DFT results

Compound, Space group, Theory, Result
La5Al2Sn2, Cmce, r2SCAN meta-GGA, "electrons per atom (filled shells, Sn 5s) 1.4; band centre from the Fermi level (filled shells, Sn 5s) -6.65 eV; electrons per atom (filled shells, Sn 5p) 3.0; band centre from the Fermi level (filled shells, Sn 5p) -1.25 eV"
Fe5NiRh6, Cmmm, r2SCAN meta-GGA, "electrons per atom (filled shells, Fe 3d) 6.4; band centre from the Fermi level (filled shells, Fe 3d) -3.98 eV; electrons per atom (filled shells, Ni 3d) 8.7; band centre from the Fermi level (filled shells, Ni 3d) -2.09 eV; electrons per atom (filled shells, Rh 4d) 8.4; band centre from the Fermi level (filled shells, Rh 4d) -3.14 eV"
BaAuGa2Sn, I4mm, r2SCAN meta-GGA, "electrons per atom (filled shells, Ga 4p) 2.2; band centre from the Fermi level (filled shells, Ga 4p) -3.13 eV; electrons per atom (filled shells, Sn 5s) 1.4; band centre from the Fermi level (filled shells, Sn 5s) -7.27 eV; electrons per atom (filled shells, Sn 5p) 3.0; band centre from the Fermi level (filled shells, Sn 5p) -2.71 eV"
K2GeSi6O15, Cc, r2SCAN meta-GGA, "electrons per atom (filled shells, K 3p) 6.0; band centre from the valence band top (filled shells, K 3p) -11.22 eV; electrons per atom (filled shells, Ge 4s) 0.6; band centre from the valence band top (filled shells, Ge 4s) -8.03 eV; electrons per atom (filled shells, Ge 4p) 1.0; band centre from the valence band top (filled shells, Ge 4p) -4.90 eV"